Simulation summary

Calculations on the Ta_Cu + B_i defect complex in Cu in Fm-3m, no. 225 (108-atom host supercell) with r2SCAN yield a Ta–B distance in the lowest-energy configuration found of 2.44 Å.